Simulation summary

When the reaction PH3(g) → PH2* + H* (dissociative adsorption; PH2 goes to the Si atom and H to the Ge atom) at the two atoms of one dimer (bare Si and bare Ge) on clean silicon (001) surface with a 2×1 reconstruction (slab model with a 2.36 nm² lateral cell) is calculated with RPBE//r2SCAN+rVV10 (remark: r2SCAN+rVV10 missed its lab check on barriers), the E<sub>a</sub> from the adsorbed state is 0.87 eV, the apparent barrier referenced to separated reactants is 0.12 eV and the barrier for the reverse reaction is 1.36 eV. We ran r2SCAN+rVV10 on the reaction Sb(CH3)3(g) → Sb(CH3)2* + CH3* (dissociative adsorption) at two neighbouring rebonded atoms at a step's foot (bare Si and bare Si) on H-covered Si(001)-(2×1) with rebonded SB step edges, apart from the reacting sites (slab model with a 4.73 nm² lateral cell) (remark: this method missed its lab check on barriers) and found that its E<sub>a</sub> from the adsorbed state is 1.30 eV, its apparent barrier referenced to separated reactants is -0.14 eV and its barrier for the reverse reaction is 2.94 eV. When the reaction Si-Si + NH3 → Si-NH2 + H-Si of one molecule with one Si-Si bond in hydrogenated amorphous silicon carbide (a-SiC:H, 42 at.% H, Si<sub>40</sub>C<sub>44</sub>H<sub>60</sub> cell) (for cleavage of one typical 2.33 Å bond between the Si under attack (bound to 1 H, 1 C, 2 Si) and the departing Si (bound to 3 C, 1 Si, at 99°, 103° and 114° to that bond)) is calculated with rev-vdW-DF2 on r2SCAN+rVV10 geometries (remark: barely checked against measurements; the glass is a bond-switching model; other bonds change too; probably about 0.2 eV too low, to judge by coupled cluster on molecules), the E<sub>a</sub> (from the molecule's lowest state next to the bond) is 1.71 eV. We ran ωB97M-V//r2SCAN+rVV10 on the reaction O-H* + SiH2I2 → O-SiHI2* + H2 on methylated amorphous SiO2 (a model of SiOCH), with 2.8 Si-CH3 and 1.4 OH per nm² (1.45 nm² cell) (remark: r2SCAN+rVV10 missed its lab check on barriers; one patch of a glass that a learned potential made; the slab may have a lower form) and found that its activation barrier relative to the adsorbed state is 1.69 eV and its transition-state energy referenced to the reactants at infinite separation is 1.03 eV. When the reaction O-H* + MoF6 → O-MoF5* + HF on native oxide of tungsten, modeled as amorphous WO<sub>3</sub> with 4.1 OH per nm² (1.46 nm² of surface per supercell) is calculated with optB88-vdW//r2SCAN+rVV10 (remark: r2SCAN+rVV10 missed its lab check on barriers; one patch of a glass that a learned potential made), the activation barrier relative to the adsorbed state is 0.96 eV and the transition-state energy referenced to the reactants at infinite separation is 0.38 eV. When the ligand transfer F* + Hacac → acac* + HF, which hands acac to a top Hf atom (originally bonded to 5 F and 1 O) on amorphous-phase HfO<sub>2</sub>, θ(F) = 6.7 nm⁻² (periodic surface cell, 1.19 nm² in area) is calculated with rev-vdW-DF2//r2SCAN+rVV10 (remark: r2SCAN+rVV10 missed its lab check on barriers; a higher saddle may lie on the way; one patch of a glass that a learned potential made; the barrier may be largely the molecule's release from another site; the saddle may be that of another motion; the surface is metastable, as it has a lower form), the E<sub>a</sub> from the adsorbed state is 1.15 eV, the energy of the TS referenced to the separated reactants is -0.23 eV and the barrier for the reverse step, starting from an intermediate is 0.50 eV. We ran RPBE//r2SCAN+rVV10 on the reaction SiHCl(g) + H* → SiH2Cl* (insertion in a surface bond) at a surface Si atom on H-saturated 4H-SiC(11-20) (slab model with a 1.07 nm² lateral cell) (remark: not checked against measurements) and found that its E<sub>a</sub> from the adsorbed state is 0.45 eV, its apparent barrier referenced to separated reactants is 0.24 eV and its barrier for the reverse reaction is 1.61 eV. When the reaction O-H* + MoO2Cl2 → O-MoO2Cl* + HCl on amorphous Ta2O5 with 4.7 OH per nm² (1.27 nm² cell) is calculated with HSE06-D3(BJ)//r2SCAN+rVV10 (remark: r2SCAN+rVV10 missed its lab check on barriers; a higher saddle may lie on the way; a lower path may exist; a proton moves first, over the path's highest saddle; includes a surface proton's move; one patch of a glass that a learned potential made; other bonds change too; the slab has a lower form), the activation barrier relative to the adsorbed state is 0.55 eV.